| Crystal | Space group | Functional | Theoretical minimum direct energy gap [eV] | Bandgap calculated with spin–orbit coupling (SOC) [eV] |
|---|---|---|---|---|
| K3PO3S | P2_1/m | HSE06 | 5.27 | 5.24 |
| sodium thallium magnesium fluoride NaTlMgF6 | P4_2nm | r2SCAN | 4.21 | 4.12 |